Calculated properties

DFT (PBE) gives Cr1 F6 W1 in C2/m a magnetisation μ0M in PBE of 0.00 T.
DFT (PBE) predicts that Br2 Cl4 K2 Re1 in I4/mmm has a magnetisation μ0M in PBE of 0.00 T.
DFT (PBE) predicts that F7 Mn2 W1 in C2/m has a magnetisation μ0M in PBE of 0.00 T.
DFT (PBE) gives hexagonal FeInO3 in P63/mmc a magnetisation μ0M in PBE of 0.00 T.
DFT (PBE) predicts that Fe1 Mn3 Nb2 in P63/mmc has a magnetisation μ0M in PBE of 0.00 T.